1. tetragonal GaAuCu in I4mm: DFT-r2SCAN lightness in the CIE L*a*b* color space 86, a* value 7, CIE 1976 b* coordinate 12, C* 14
2. Sc3Cu2Zn3 in P-62m: DFT-r2SCAN ħω_p 4.17 eV, root-mean-square Fermi velocity 4.15 ×10⁵ m/s, figure of merit ρ$_{0λ}$ 12.7 ×10⁻¹⁶ Ω m², minimum unscreened plasma frequency 2.73 eV, maximum plasma energy ħω_p 6.10 eV, best-axis ρλ 6.00 ×10⁻¹⁶ Ω m²
3. monoclinic W$_2$Sr$_3$O$_9$ in C2/c: DFT-r2SCAN elastic tensor component C$_{46}$ 10.6 GPa
4. tetragonal Al$_4$Ga$_2$CuLa in P4/mmm: DFT-r2SCAN 450 nm reflectance 56 %, 550 nm reflectance 53 %, 633 nm reflectance 55 %, 650 nm reflectance 56 %
5. monoclinic Ir$_2$La$_2$Si in C2/c: DFT-r2SCAN average Bader volume of La 21.5 Å3, average Bader volume of Ir 24.3 Å3, average Bader volume of Si 17.1 Å3
6. KPd2Sb2 in C2/m: r2SCAN+rVV10 ε$_2$^inter(0.5 eV) 13, ε$_2$^inter(0.75 eV) 21, ε$_2$^inter(1 eV) 19, ε$_2$^inter(1.25 eV) 17, ε$_2$^inter(1.5 eV) 16, ε$_2$^inter(2 eV) 15
7. orthorhombic GaAu$_3$Ba$_2$ in Pmm2: DFT-r2SCAN ε$_2$^inter(0.5 eV) 64, ε$_2$^inter(0.75 eV) 37, ε$_2$^inter(1 eV) 24, ε$_2$^inter(1.25 eV) 23, ε$_2$^inter(1.5 eV) 17, ε$_2$^inter(2 eV) 8.8
8. hexagonal ZnAuMn in P$\bar{6}$2m: DFT-r2SCAN small-sphere absorption in water over the 400–700 nm range 22 μm²/μm³, small-sphere absorption in water over the 700–1350 nm range 4.2 μm²/μm³